Cs6B2S5O [Pm, no. 6]
functional: HSE06
remark: doubtful: it includes the strain energy of another functional's geometry
enthalpy of mixing ΔH_mix from the P63/m end members Cs3BO3 and Cs3BS3: -1.091 meV/atom